DFT results

vdW-DF-C09 run on zinc-blende GaP (F-43m), (110) surface, 17.3 Å film (remark: doubtful: it includes the strain energy of another functional's geometry) finished: surface formation energy = 1.0 J/m^2; vs expt.: surface energy 1.9 J/m² (zinc-blende, (110) face)
HSE03 run on MnPS₃, free-standing 2D crystal finished: ionization potential (IP) = 6.2 eV